DFT results

With HSE06 (VASP, on relaxed structures), we obtain for B migration along Si²⁺–O–Si³⁺ at the Si(001)/SiO2 interface under -1.2% strain (model B, across site 19, Si–O–Si angle 148°) an E_f (relative to the atom in c-Si) of 3.11 eV and a total-energy change for the migration step of 0.491 eV.
Calculations on S hopping along O-Si⁴⁺-O in amorphous SiO2, model C (around 144: Si-O-Si 165° and 142°) at -1.4% strain with r2SCAN (VASP, on a learned potential's structure) yield an E_f (relative to the atom in c-Si) of 2.41 eV and a total-energy change for the migration step of -0.780 eV.
With r2SCAN (CP2K, relaxed), we obtain for the Si¹⁺–O–Si³⁺ pathway for silicon migration (across 29, Si–O–Si angle of 144°) in model C of the interface between (110) silicon and SiO2 at +3.2% strain an E_f (relative to the atom in c-Si) of 2.16 eV and a migration barrier height ΔEm of 2.16 eV.
Calculations on Na hopping along O-Bi(for Si⁴⁺)-NH(for O) in amorphous SiO2, model D (around 16: Si-O-Si 115° and 123°) with PET-MAD (a learned potential) yield an E_f (relative to the atom in c-Si) of -5.37 eV and a total-energy change for the migration step of 1.05 eV.
Calculations on antimony diffusion via Si⁰–Si²⁺–O in Si(110)/SiO2 interface model A (entry 66, d(Si–Si) = 2.34 Å, ∠Si–O–Si = 151°) with r2SCAN (VASP, on a learned potential's structure) yield an E_f (relative to the atom in c-Si) of 4.08 eV and a migration barrier height ΔEm of 1.05 eV.
With PET-MAD (a learned potential), we obtain for Ge hopping along O-Zn(for Si⁴⁺)-O at a Si(111)/SiO2 interface, model A (around 8: Si-O-Si 131° and 117°) an E_f (relative to the atom in c-Si) of -0.35 eV and a migration barrier height ΔEm of 0.526 eV.
Calculations on Si hopping along Si³⁺-C(for Si³⁺)-O at a Si(001)/SiO2 interface, model B (entry 1: Si-Si 2.26 Å, Si-O-Si 123°) at +4.0% strain with PET-MAD (a learned potential) yield an E_f (relative to the atom in c-Si) of -1.38 eV and a total-energy change for the migration step of 0.727 eV.
With PET-MAD (a learned potential), we obtain for the Si⁴⁺–O–Si⁴⁺ migration path of P in a-SiO2 (structure D, bridge no. 1, θ(Si–O–Si) = 112°) an E_f (relative to the atom in c-Si) of 3.68 eV and a migration barrier height ΔEm of 1.78 eV.